First-principles data

DFT (r2SCAN) gives a symmetric Σ5 [001] tilt grain boundary on the (210) plane of CsCl-type NiAl containing Mn in place of Ni (with 2.73 solute atoms per square nanometre) a shortest manganese-nickel distance of 2.43 angstrom, a shortest manganese-aluminum distance of 2.54 angstrom, a change in grain boundary normal expansion with respect to the clean boundary of 0.13 angstrom and a Mn impurity moment of 3.49 Bohr magnetons.